First-principles data

PbS$_{2}$O$_{8}$ in C2/m by TASK (remark: doubtful) → hole effective mass m$_{h}$* harmonically averaged over directions 5.200 mₑ
Sr$_{2}$CuO$_{2}$Cl$_{2}$ in I4/mmm, uniaxial [110] strain of +1% by SCAN+rVV10 → density of electronic states g(E) within roughly 0.2 eV on either side of the Fermi level 0.122 states/eV per atom
Sr$_{4}$Zr$_{3}$O$_{10}$ in I4/mmm, uniaxial [100] strain of +2% by PBEsol → hole effective mass m$_{h}$* harmonically averaged over directions 1.419 mₑ, elastic strain energy 4.508 meV/atom, applied uniaxial stress (σ > 0 for tension) 5.008 GPa
BeZn$_{2}$Se$_{2}$Te in P3m1 by HSE06 → V/N 23 Å³/atom